1. La₂OS₂ (010) surface (Cmc2₁), 15.3 Å thick: MVS ionization energy 5.0 eV
2. SnHgS₂ (112̄0) surface (R3̄m), 5.4 Å thick: PBEsol ionization energy 5.5 eV